Computed values

1. interstitial Al at the Σ5 (310)[001] symmetric tilt grain boundary in rock-salt TiN, one solute atom per 0.57 nm²: PBEsol (remark: not checked against measurements) E_seg at the most stable site, relative to a bulk TiN interstitial site (negative = bound) -6.70 eV